Simulation summary

Q: What does r2SCAN meta-GGA give for C at the (11-22)[1-100] symmetric tilt grain boundary in hcp Ru (one solute atom per 0.95 nm²) (remark: not checked against measurements; the host has moments that may be an artifact)?
A: The free-surface segregation energy from an interstitial site in bulk Ru (negative if bound) (solute at its most stable site on either fracture surface) is -1.77 eV.